Computed values

crystal & space group & case & method & result \\
\hline
Si$_{2}$N$_{2}$O & Cmc2$_{1}$ & sinoite structure, axes c < b < a, shear on (001) along [010], other stresses relaxed & DFT (r2SCAN) & true shear stress (at 1.4% shear strain) 2.04 GPa; true shear stress (at 3.5% shear strain) 5.07 GPa; true shear stress (at 7% shear strain) 9.94 GPa; true shear stress (at 10.5% shear strain) 14.5 GPa; true shear stress (at 14% shear strain) 18.5 GPa; true shear stress (at 17.5% shear strain) 21.9 GPa \\
BeO & P6$_{3}$mc & wurtzite phase, under pure shear stress on the (0001) plane in the [1$\bar{1}$00] direction & DFT (PBEsol) & true shear stress (at 21% shear strain) 22.7 GPa; true shear stress (at 24.5% shear strain) 24.5 GPa; true shear stress (at 28% shear strain) 25.4 GPa; true shear stress (at 29.8% shear strain) 25.5 GPa; true shear stress (at 30.6% shear strain) 25.3 GPa; true shear stress (at 31.5% shear strain) 24.4 GPa \\